Simulation summary

Q: What does DFT (PBEsol) give for tetragonal CdZn4S4Se (I-4m2, tetragonal)?
A: The second-order elastic constant C13 is 60.47 GPa, the second-order elastic constant C33 is 97.33 GPa, the second-order elastic constant C44 is 39.33 GPa, the ν_VRH is 0.324, the longitudinal wave velocity of the polycrystalline aggregate is 4.886 km s⁻¹ and the speed of sound (shear waves, polycrystal) is 2.495 km s⁻¹.

Task: estimate the DFT (PBEsol) result for hexagonal W2Fe3Si (P63/mmc, hexagonal).
Answer: second-order elastic constant C13 177.3 GPa, second-order elastic constant C33 407.3 GPa, second-order elastic constant C44 127.7 GPa, highest spin moment of any atom 1.339 Bohr magnetons, ν_VRH 0.291 and longitudinal wave velocity of the polycrystalline aggregate 5.993 km s⁻¹